O vacancy with added H and F near the a-SiO2/a-InGaZnO4 interface (model 2), 2.3 Å into the a-InGaZnO4 from interface 1 by r2SCAN (remark: one site in one model; the defect moves or rebonds away from this site; an unsure charge correction; a lower structure may be missing; not checked against measurements) => reaction energy of passivation referenced to H2 and F2 molecules (exothermic < 0), Fermi level at amorphous InGaZnO4 mid-gap -3.58 eV, passivation reaction energy (negative if exothermic) from HF (Fermi level at mid-gap of amorphous InGaZnO4) -0.76 eV